First-principles data

[TPSS] Zr₂SnPbH₆ (Amm2) (remark: doubtful: it includes the strain energy of another functional's geometry): mixing energy relative to ZrSnH₃ and ZrPbH₃ in the Cmcm structure = 4.523 meV/atom